formula	space group	case	theory	remark	result
monoclinic GaAlS2Se	Cm, monoclinic	(010) slab, d_slab = 7.5 Å	PBEsol	-	ionisation energy 6.01 eV
tetragonal CaCoNiGe2	I-4m2, tetragonal	-	PBEsol	-	DOS within ~0.4 eV of EF 0.651 states/eV per atom; near-EF spin polarization 2.06 %; highest spin magnetic moment among all atomic sites 0.513 μB
Ta2WMoS8	P3m1	-	r²SCAN+rVV10	-	DOS within ~0.4 eV of EF 0.317 states/eV per atom
orthorhombic FrRb4H5	Immm, orthorhombic	(100) slab, d_slab = 4.2 Å	PBEsol	-	ionisation energy 3.16 eV
Mn2RuC6N6	P-31m	neutral Mn vacancy, 30-atom cell, from the pure elements	r²SCAN	-	defect formation energy 3.87 eV
Mg2VO4	Fd-3m	Li substituting for V, 1 in 4	LDA	-	DOS within ~0.4 eV of EF 0.139 states/eV per atom; total magnetic moment per cell 0.001 μB; highest spin magnetic moment among all atomic sites 0.000 μB
trigonal NaNiO6I	P312, trigonal	(11-20) slab, d_slab = 9.9 Å	HSE06	-	theoretical bandgap 2.64 eV
ScCuSnSe2Te	Cmcm	(110) surface, 11.3 Å film	SCAN+rVV10	doubtful: it includes the strain energy of another functional's geometry	surface energy γ 0.46 J m-2
Ni2Sn3	-	(0001) film, ca. 12 Å thick	HSE06	-	theoretical bandgap 0.00 eV
orthorhombic NaCuF3	Pnma, orthorhombic	(001) slab, d_slab = 8.1 Å	PBEsol	doubtful: the cell isn't fully relaxed	surface energy γ 0.34 J m-2
orthorhombic TaNiP	Pnma, orthorhombic	(010) slab, d_slab = 7.1 Å	TM	doubtful: it includes the strain energy of another functional's geometry	surface energy γ 2.66 J m-2
tetragonal LaRhGa3	I4mm, tetragonal	-	PBEsol	-	formation enthalpy -0.71 eV/atom
trigonal AuAgF6	P312, trigonal	palladium-on-silver substitution, sublattice concentration 1/6	r²SCAN	-	energy of substitution 0.15 eV
tetragonal ordered Mg0.2Zn0.8Zr	P4/mmm, tetragonal	-	HSE06	doubtful: it includes the strain energy of another functional's geometry	formation enthalpy -0.21 eV/atom
Pd5Zn2Al	I4/mmm	-	PBEsol	without LO-TO splitting	highest Γ-point phonon frequency 245 cm⁻¹
Co2Ag2Cu	-	(001) film, about 11 Å thick (on the ordered crystal's own axes)	TM	-	net magnetic moment μ 0.70 Bohr magnetons per atom